Computed values

crystal  system  functional  remark  ⁷¹Ga C_Q [MHz]
amorphous InGaZnO4 with a low mass density of 5.53 g cm⁻³  Ga atom (bonded to 4 O; 3.97 Å from the defect) at an O vacancy (charge 0; the missing O was bonded to 1 In, 1 Ga and 1 Zn; nearest metals Zn at 2.2 Å, In at 2.2 Å, Ga at 2.6 Å, Zn at 3.2 Å and Zn at 3.3 Å)  LAK on r2SCAN geometries  such values missed their lab check; a learned potential made the glass; it may ionize in a larger cell  17.8